Relaxed structures from a DFT study of In at the Σ5 (310)[001] symmetric tilt grain boundary in fcc Rh

They can include metastable forms and reference structures, such as a clean host or a free molecule. Learned potentials proposed many of the starting structures, and made any amorphous part.

A periodic cell (InRh151), relaxed in r2SCAN with the first 24 atoms held:
152
Lattice="7.6012 6.0093 0 -7.6012 6.0093 0 0 0 23.541" pbc="T T T"
Rh -1.9 2.79 0.584
Rh 1.9 2.79 0.584
Rh -1.9 8.799 0.584
Rh 1.9 8.799 0.584
Rh 0 0.885 0.99
Rh -3.801 6.894 0.99
Rh 0 6.894 0.99
Rh 3.801 6.894 0.99
Rh -5.701 5.105 1.767
Rh -1.9 5.105 1.767
Rh 1.9 5.105 1.767
Rh 5.701 5.105 1.767
Rh -1.9 2.1 21.774
Rh 1.9 2.1 21.774
Rh -1.9 8.109 21.774
Rh 1.9 8.109 21.774
Rh -3.8 3.89 22.551
Rh 0 3.889 22.551
Rh 3.8 3.89 22.551
Rh 0 9.899 22.551
Rh -5.701 5.795 22.957
Rh -1.9 5.795 22.957
Rh 1.9 5.794 22.957
Rh 5.701 5.795 22.957
Rh -3.801 3.297 2.264
Rh 0 3.301 2.259
Rh 3.801 3.296 2.266
Rh -0.001 9.311 2.26
Rh -1.891 1.504 2.855
Rh -5.699 7.51 2.853
Rh -1.899 7.51 2.852
Rh 1.893 7.513 2.854
Rh -3.801 5.692 3.482
Rh -0.001 5.692 3.481
Rh 3.8 5.708 3.462
Rh -0.001 11.702 3.481
Rh -1.902 3.888 4.106
Rh 1.898 3.892 4.106
Rh -1.9 9.901 4.107
Rh 1.9 9.898 4.105
Rh -0.006 2.093 4.674
Rh -3.8 8.105 4.694
Rh 0.006 8.103 4.673
Rh 3.8 8.102 4.686
Rh -5.7 6.308 5.26
Rh -1.904 6.308 5.26
Rh 1.898 6.312 5.259
Rh 5.701 6.312 5.259
Rh -3.802 4.483 5.88
Rh -0.006 4.505 5.884
Rh 3.799 4.52 5.851
Rh 0.002 10.514 5.883
Rh -1.903 2.687 6.506
Rh 1.869 2.681 6.478
Rh -1.874 8.69 6.479
Rh 1.896 8.697 6.506
Rh 0.007 0.907 7.081
Rh -3.806 6.872 7.071
Rh -0.015 6.916 7.08
Rh 3.797 6.898 7.088
Rh -5.706 5.109 7.66
Rh -1.902 5.109 7.662
Rh 1.881 5.134 7.653
Rh 5.714 5.133 7.654
Rh -3.803 3.306 8.29
Rh 0.006 3.305 8.286
Rh -0.011 9.314 8.286
In 3.797 3.279 8.369
Rh 1.895 7.504 8.919
Rh 5.701 7.504 8.919
Rh -5.743 7.475 8.952
Rh -1.867 7.475 8.952
Rh -3.804 5.715 9.511
Rh 0.009 5.698 9.51
Rh 3.797 5.765 9.531
Rh -0.015 11.706 9.51
Rh -1.9 3.893 9.998
Rh 1.895 9.902 9.998
Rh 1.814 3.92 10.057
Rh -1.823 9.928 10.056
Rh -0.007 2.105 10.814
Rh 0.003 8.115 10.81
Rh 3.8 8.147 10.811
Rh -3.802 8.052 10.903
Rh -5.724 6.184 11.203
Rh -1.883 6.184 11.203
Rh 1.899 6.233 11.201
Rh 5.696 6.232 11.201
Rh -1.904 3.232 12.363
Rh 1.891 3.222 12.382
Rh -1.897 9.23 12.383
Rh 1.897 9.241 12.362
Rh -3.807 5.124 12.771
Rh 0.003 5.125 12.78
Rh 3.794 5.12 12.765
Rh -0.017 11.134 12.778
Rh -5.708 6.913 13.545
Rh -1.904 6.912 13.545
Rh 1.899 6.919 13.549
Rh 5.693 6.92 13.548
Rh -3.805 8.717 14.045
Rh 3.797 8.723 14.047
Rh -0.008 2.71 14.052
Rh 0.001 8.719 14.053
Rh -1.903 4.508 14.636
Rh 1.899 4.51 14.637
Rh 5.692 4.51 14.636
Rh 1.894 10.517 14.635
Rh -0.004 0.313 15.262
Rh -3.804 6.32 15.26
Rh -0.002 6.321 15.262
Rh 3.798 6.323 15.262
Rh -1.903 2.117 15.89
Rh 1.899 2.117 15.889
Rh -1.902 8.126 15.889
Rh 1.901 8.127 15.89
Rh -3.803 3.913 16.464
Rh -0.002 3.912 16.466
Rh 3.799 3.911 16.467
Rh -0.002 9.922 16.465
Rh -5.705 5.703 17.041
Rh -1.904 5.703 17.041
Rh 1.897 5.703 17.042
Rh 5.698 5.703 17.042
Rh -0.003 1.503 17.662
Rh -3.803 7.512 17.661
Rh -0.002 7.512 17.662
Rh 3.798 7.512 17.663
Rh -1.902 3.312 18.284
Rh 1.899 3.312 18.284
Rh -1.901 9.321 18.284
Rh 1.899 9.322 18.285
Rh -3.803 5.103 18.86
Rh -0.003 5.103 18.861
Rh 3.798 5.103 18.86
Rh -0.003 11.112 18.86
Rh -5.704 6.898 19.434
Rh -1.904 6.898 19.434
Rh 1.896 6.898 19.435
Rh 5.698 6.898 19.435
Rh -0.002 2.694 20.063
Rh -3.803 8.703 20.062
Rh -0.002 8.703 20.062
Rh 3.799 8.703 20.062
Rh -5.701 4.508 20.691
Rh -1.901 4.508 20.691
Rh 1.9 4.508 20.691
Rh 5.701 4.509 20.691
Rh 0 0.295 21.276
Rh -3.801 6.305 21.276
Rh 0 6.305 21.277
Rh 3.8 6.304 21.275

A slab (InRh151), relaxed in r2SCAN with the first 24 atoms held:
152
Lattice="7.6012 6.0093 0 -7.6012 6.0093 0 0 0 35.29" pbc="T T F"
Rh -1.902 2.07 15.888
Rh 1.899 2.069 15.888
Rh -1.902 8.079 15.888
Rh 1.899 8.079 15.888
Rh -3.802 3.863 16.633
Rh -0.002 3.863 16.633
Rh 3.799 3.863 16.633
Rh -0.002 9.872 16.633
Rh -5.702 5.768 17.058
Rh -1.902 5.768 17.058
Rh 1.899 5.768 17.058
Rh 5.699 5.768 17.058
Rh -1.902 2.848 18.229
Rh 1.899 2.848 18.229
Rh -1.902 8.857 18.229
Rh 1.899 8.857 18.229
Rh -0.002 0.94 18.611
Rh -3.802 6.949 18.611
Rh -0.002 6.949 18.611
Rh 3.799 6.949 18.611
Rh -5.702 5.164 19.42
Rh -1.902 5.164 19.42
Rh 1.899 5.164 19.42
Rh 5.699 5.164 19.42
Rh -1.905 3.292 6.492
Rh 1.895 3.292 6.492
Rh -1.905 9.301 6.492
Rh 1.895 9.301 6.492
Rh -3.805 5.057 7.04
Rh -0.005 5.057 7.04
Rh 3.796 5.057 7.04
Rh -0.005 11.066 7.04
Rh -5.705 6.87 7.57
Rh -1.904 6.87 7.571
Rh 1.896 6.87 7.57
Rh 5.697 6.87 7.571
Rh -0.005 2.652 8.117
Rh -3.806 8.661 8.117
Rh -0.005 8.661 8.117
Rh 3.795 8.661 8.117
Rh -1.905 4.494 8.756
Rh 1.895 4.494 8.756
Rh -1.905 10.503 8.756
Rh 1.895 10.503 8.756
Rh -0.004 0.302 9.362
Rh -3.804 6.311 9.362
Rh -0.004 6.312 9.362
Rh 3.797 6.312 9.363
Rh -1.904 2.077 9.944
Rh 1.897 2.077 9.944
Rh -1.904 8.086 9.943
Rh 1.897 8.086 9.944
Rh -3.805 3.882 10.553
Rh -0.004 3.882 10.553
Rh 3.797 3.882 10.553
Rh -0.004 9.891 10.553
Rh -5.704 5.674 11.139
Rh -1.903 5.674 11.139
Rh 1.897 5.674 11.139
Rh 5.698 5.674 11.139
Rh -0.003 1.472 11.76
Rh -3.804 7.481 11.76
Rh -0.003 7.481 11.76
Rh 3.797 7.481 11.76
Rh -1.902 3.264 12.359
Rh 1.898 3.264 12.359
Rh -1.902 9.273 12.359
Rh 1.898 9.273 12.359
Rh -3.803 5.068 12.949
Rh -0.003 5.068 12.949
Rh 3.798 5.068 12.949
Rh -0.003 11.077 12.949
Rh -5.704 6.869 13.542
Rh -1.904 6.869 13.542
Rh 1.897 6.869 13.542
Rh 5.698 6.869 13.542
Rh -0.003 2.662 14.16
Rh -3.803 8.672 14.16
Rh -0.003 8.672 14.16
Rh 3.798 8.671 14.16
Rh -1.902 4.474 14.778
Rh 1.899 4.473 14.778
Rh -1.902 10.483 14.778
Rh 1.899 10.483 14.778
Rh -0.001 0.26 15.37
Rh -3.802 6.27 15.371
Rh -0.001 6.27 15.371
Rh 3.799 6.27 15.37
Rh -3.802 3.357 19.918
Rh -0.001 3.357 19.917
Rh 3.798 3.354 19.917
Rh 0 9.363 19.917
Rh -1.902 1.561 20.495
Rh 1.898 1.558 20.496
Rh -1.902 7.571 20.498
Rh 1.9 7.568 20.497
Rh -3.802 5.758 21.126
Rh -0.004 5.758 21.127
Rh 3.801 5.756 21.128
Rh -0.006 11.766 21.127
Rh -1.904 3.952 21.747
Rh 1.896 3.951 21.748
Rh 1.898 9.96 21.749
Rh -1.904 9.957 21.764
Rh -0.001 2.152 22.334
Rh -3.805 8.161 22.334
Rh -0.001 8.161 22.333
Rh 3.796 8.161 22.334
Rh -5.699 6.364 22.921
Rh -1.903 6.361 22.924
Rh 1.893 6.363 22.922
Rh 5.698 6.36 22.927
Rh -3.804 4.565 23.527
Rh -0.003 4.566 23.528
Rh 3.787 4.57 23.532
Rh 0.007 10.58 23.53
Rh -1.903 2.76 24.145
Rh -1.904 8.778 24.131
Rh 1.903 2.753 24.153
Rh 1.891 8.763 24.153
Rh -0.003 0.968 24.728
Rh -3.795 6.973 24.74
Rh -0.015 6.973 24.74
Rh 3.795 6.978 24.728
Rh -5.708 5.171 25.326
Rh 1.901 5.171 25.327
Rh 5.697 5.169 25.343
Rh -1.904 5.177 25.353
Rh -3.798 3.401 25.926
Rh -0.011 3.401 25.927
Rh 3.801 3.385 25.934
Rh -0.009 9.396 25.933
Rh -1.904 1.56 26.52
Rh 1.898 1.577 26.533
Rh -1.905 7.597 26.543
Rh 1.891 7.586 26.532
Rh -3.807 5.748 27.166
Rh -0.007 5.749 27.167
Rh 3.794 5.742 27.161
Rh -0.003 11.751 27.161
Rh -1.907 3.925 27.696
Rh 1.876 3.958 27.713
Rh -1.904 9.967 27.708
Rh 1.914 9.966 27.712
Rh 0.001 2.13 28.242
Rh 3.789 8.14 28.242
Rh -3.829 8.165 28.271
Rh 0.017 8.167 28.272
Rh -5.715 6.372 28.789
Rh 1.904 6.372 28.788
Rh 5.696 6.387 28.795
In -1.907 6.339 29.094

A slab (InRh152), relaxed in r2SCAN with the first 24 atoms held:
153
Lattice="7.6012 6.0093 0 -7.6012 6.0093 0 0 0 35.29" pbc="T T F"
Rh -1.902 2.07 15.888
Rh 1.899 2.069 15.888
Rh -1.902 8.079 15.888
Rh 1.899 8.079 15.888
Rh -3.802 3.863 16.633
Rh -0.002 3.863 16.633
Rh 3.799 3.863 16.633
Rh -0.002 9.872 16.633
Rh -5.702 5.768 17.058
Rh -1.902 5.768 17.058
Rh 1.899 5.768 17.058
Rh 5.699 5.768 17.058
Rh -1.902 2.848 18.229
Rh 1.899 2.848 18.229
Rh -1.902 8.857 18.229
Rh 1.899 8.857 18.229
Rh -0.002 0.94 18.611
Rh -3.802 6.949 18.611
Rh -0.002 6.949 18.611
Rh 3.799 6.949 18.611
Rh -5.702 5.164 19.42
Rh -1.902 5.164 19.42
Rh 1.899 5.164 19.42
Rh 5.699 5.164 19.42
Rh -1.905 3.291 6.494
Rh 1.895 3.291 6.494
Rh -1.906 9.3 6.494
Rh 1.895 9.3 6.494
Rh -3.805 5.056 7.043
Rh -0.005 5.056 7.042
Rh 3.796 5.056 7.043
Rh -0.005 11.066 7.042
Rh -5.705 6.87 7.573
Rh -1.905 6.87 7.573
Rh 1.896 6.87 7.573
Rh 5.697 6.87 7.573
Rh -0.006 2.651 8.119
Rh -3.806 8.661 8.119
Rh -0.005 8.661 8.119
Rh 3.795 8.661 8.119
Rh -1.906 4.493 8.758
Rh 1.895 4.493 8.758
Rh -1.906 10.503 8.758
Rh 1.895 10.503 8.758
Rh -0.004 0.302 9.365
Rh -3.804 6.311 9.365
Rh -0.004 6.311 9.365
Rh 3.797 6.311 9.365
Rh -1.904 2.077 9.946
Rh 1.897 2.077 9.946
Rh -1.904 8.086 9.946
Rh 1.897 8.086 9.946
Rh -3.804 3.882 10.555
Rh -0.004 3.882 10.555
Rh 3.797 3.882 10.555
Rh -0.004 9.891 10.555
Rh -5.704 5.674 11.141
Rh -1.903 5.674 11.141
Rh 1.897 5.674 11.141
Rh 5.698 5.674 11.141
Rh -0.003 1.472 11.761
Rh -3.804 7.481 11.761
Rh -0.003 7.481 11.761
Rh 3.797 7.481 11.761
Rh -1.903 3.264 12.361
Rh 1.898 3.264 12.361
Rh -1.903 9.273 12.361
Rh 1.898 9.273 12.361
Rh -3.804 5.068 12.95
Rh -0.003 5.068 12.951
Rh 3.798 5.068 12.95
Rh -0.003 11.077 12.95
Rh -5.704 6.869 13.543
Rh -1.904 6.868 13.543
Rh 1.897 6.868 13.543
Rh 5.697 6.869 13.543
Rh -0.003 2.662 14.161
Rh -3.803 8.672 14.161
Rh -0.003 8.671 14.161
Rh 3.798 8.672 14.161
Rh -1.902 4.473 14.779
Rh 1.898 4.473 14.779
Rh -1.902 10.483 14.779
Rh 1.899 10.483 14.779
Rh -0.001 0.261 15.371
Rh -3.802 6.271 15.371
Rh -0.001 6.271 15.372
Rh 3.799 6.271 15.371
Rh -3.801 3.355 19.917
Rh -0.001 3.355 19.918
Rh 3.799 3.354 19.916
Rh -0.001 9.366 19.914
Rh -1.902 1.559 20.498
Rh 1.899 1.559 20.497
Rh -1.902 7.568 20.496
Rh 1.899 7.567 20.496
Rh -3.805 5.757 21.127
Rh -0.003 5.756 21.129
Rh 3.8 5.757 21.127
Rh -0.003 11.769 21.122
Rh -1.903 3.951 21.749
Rh 1.896 3.951 21.749
Rh -1.902 9.959 21.75
Rh 1.896 9.959 21.749
Rh -0.003 2.149 22.335
Rh -3.806 8.16 22.334
Rh -0.002 8.161 22.327
Rh 3.8 8.16 22.334
Rh -5.703 6.36 22.927
Rh -1.904 6.361 22.919
Rh 1.899 6.36 22.919
Rh 5.698 6.36 22.927
Rh -3.804 4.565 23.526
Rh -0.004 4.563 23.529
Rh 3.798 4.565 23.526
Rh -0.003 10.58 23.526
Rh -1.902 8.77 24.138
Rh 1.895 8.771 24.137
Rh -1.904 2.757 24.152
Rh 1.898 2.757 24.152
Rh -0.004 0.967 24.739
Rh -3.801 6.972 24.733
Rh -0.005 6.982 24.715
Rh 3.793 6.972 24.733
Rh -5.706 5.172 25.34
Rh -1.901 5.168 25.337
Rh 1.893 5.169 25.338
Rh 5.699 5.172 25.34
Rh -3.812 3.392 25.916
Rh -0.004 3.392 25.931
Rh 3.803 3.392 25.918
Rh -0.004 9.395 25.924
Rh -1.904 1.578 26.54
Rh 1.893 1.578 26.541
Rh -1.905 7.589 26.525
Rh 1.896 7.59 26.525
Rh -0.005 5.786 27.129
Rh -3.797 5.747 27.171
Rh 3.785 5.747 27.17
Rh -0.005 11.746 27.168
Rh -1.936 3.944 27.727
Rh 1.926 3.945 27.728
Rh -1.909 9.963 27.714
Rh 1.9 9.963 27.712
Rh -3.795 8.139 28.247
Rh 3.785 8.14 28.248
Rh -0.005 8.176 28.241
Rh -0.006 2.122 28.276
Rh -5.694 6.366 28.801
Rh -1.906 6.387 28.834
Rh 1.896 6.388 28.834
Rh 5.683 6.365 28.799
In -0.005 4.508 29.635

A slab (InRh151), relaxed in r2SCAN with the first 24 atoms held:
152
Lattice="7.6012 6.0093 0 -7.6012 6.0093 0 0 0 35.29" pbc="T T F"
Rh -1.902 2.07 15.888
Rh 1.899 2.069 15.888
Rh -1.902 8.079 15.888
Rh 1.899 8.079 15.888
Rh -3.802 3.863 16.633
Rh -0.002 3.863 16.633
Rh 3.799 3.863 16.633
Rh -0.002 9.872 16.633
Rh -5.702 5.768 17.058
Rh -1.902 5.768 17.058
Rh 1.899 5.768 17.058
Rh 5.699 5.768 17.058
Rh -1.902 2.848 18.229
Rh 1.899 2.848 18.229
Rh -1.902 8.857 18.229
Rh 1.899 8.857 18.229
Rh -0.002 0.94 18.611
Rh -3.802 6.949 18.611
Rh -0.002 6.949 18.611
Rh 3.799 6.949 18.611
Rh -5.702 5.164 19.42
Rh -1.902 5.164 19.42
Rh 1.899 5.164 19.42
Rh 5.699 5.164 19.42
Rh -1.905 3.293 6.493
Rh 1.895 3.293 6.493
Rh -1.905 9.303 6.493
Rh 1.895 9.303 6.493
Rh -3.805 5.059 7.041
Rh -0.004 5.059 7.042
Rh 3.796 5.059 7.042
Rh -0.005 11.068 7.042
Rh -5.705 6.872 7.572
Rh -1.904 6.872 7.572
Rh 1.896 6.872 7.572
Rh 5.697 6.872 7.572
Rh -0.005 2.654 8.118
Rh -3.806 8.663 8.118
Rh -0.005 8.663 8.118
Rh 3.795 8.663 8.118
Rh -1.905 4.495 8.757
Rh 1.895 4.495 8.757
Rh -1.905 10.505 8.757
Rh 1.895 10.505 8.757
Rh -0.004 0.304 9.364
Rh -3.804 6.313 9.364
Rh -0.004 6.313 9.364
Rh 3.797 6.313 9.363
Rh -1.904 2.078 9.945
Rh 1.897 2.079 9.945
Rh -1.904 8.088 9.945
Rh 1.897 8.088 9.945
Rh -3.804 3.883 10.554
Rh -0.004 3.883 10.554
Rh 3.797 3.883 10.554
Rh -0.004 9.893 10.554
Rh -5.704 5.676 11.14
Rh -1.903 5.676 11.14
Rh 1.897 5.676 11.14
Rh 5.698 5.676 11.14
Rh -0.003 1.473 11.761
Rh -3.804 7.482 11.761
Rh -0.003 7.482 11.761
Rh 3.798 7.482 11.761
Rh -1.902 3.265 12.36
Rh 1.898 3.265 12.36
Rh -1.902 9.274 12.36
Rh 1.898 9.274 12.36
Rh -3.803 5.069 12.949
Rh -0.003 5.069 12.95
Rh 3.798 5.069 12.95
Rh -0.003 11.078 12.95
Rh -5.704 6.87 13.543
Rh -1.903 6.869 13.542
Rh 1.897 6.869 13.542
Rh 5.697 6.869 13.542
Rh -0.003 2.663 14.161
Rh -3.803 8.672 14.161
Rh -0.003 8.672 14.161
Rh 3.798 8.672 14.161
Rh -1.902 4.474 14.778
Rh 1.899 4.474 14.779
Rh -1.902 10.483 14.778
Rh 1.899 10.483 14.778
Rh -0.001 0.261 15.371
Rh -3.802 6.271 15.37
Rh -0.001 6.271 15.371
Rh 3.8 6.27 15.37
Rh -3.802 3.356 19.916
Rh -0.001 3.356 19.915
Rh 3.8 3.358 19.916
Rh -0.001 9.365 19.916
Rh -1.903 1.559 20.497
Rh 1.9 1.561 20.497
Rh -1.903 7.57 20.497
Rh 1.898 7.568 20.497
Rh -3.804 5.76 21.124
Rh -0.005 5.757 21.127
Rh 3.797 5.757 21.138
Rh -0.002 11.766 21.127
Rh -1.904 3.953 21.746
Rh 1.897 9.962 21.746
Rh 1.899 3.955 21.751
Rh -1.908 9.963 21.751
Rh 0.003 2.155 22.328
Rh -3.805 8.161 22.337
Rh -0.01 8.165 22.329
Rh 3.797 8.161 22.331
Rh -5.702 6.361 22.925
Rh -1.906 6.361 22.925
Rh 1.885 6.365 22.929
Rh 5.709 6.366 22.927
Rh -3.804 4.569 23.523
Rh -0.002 4.563 23.527
Rh 3.796 4.571 23.527
Rh -0.006 10.572 23.527
Rh -1.905 2.761 24.139
Rh 1.897 8.771 24.14
Rh 1.902 2.758 24.158
Rh -1.913 8.767 24.157
Rh -0.006 0.97 24.717
Rh -3.807 6.982 24.749
Rh -0.004 6.981 24.718
Rh 3.795 6.981 24.733
Rh -5.702 5.177 25.339
Rh -1.91 5.177 25.338
Rh 1.9 5.168 25.339
Rh 5.692 5.168 25.338
Rh -3.805 3.385 25.914
Rh -0.007 3.401 25.918
Rh -0.005 9.41 25.918
Rh 3.795 3.378 25.956
Rh -1.902 1.571 26.516
Rh 1.891 7.58 26.515
Rh 1.897 1.575 26.551
Rh -1.912 7.585 26.552
Rh -3.807 5.736 27.147
Rh 3.796 5.742 27.168
Rh -0.02 5.765 27.151
Rh 0.003 11.773 27.151
Rh -1.915 3.949 27.705
Rh 1.847 3.989 27.715
Rh -1.861 9.996 27.714
Rh 1.902 9.959 27.706
Rh -0.02 2.142 28.238
Rh 0.009 8.152 28.237
Rh 3.794 8.151 28.235
In -3.811 8.304 28.685
Rh -5.718 6.343 28.805
Rh -1.897 6.348 28.807
Rh 1.884 6.412 28.796
Rh 5.706 6.413 28.798
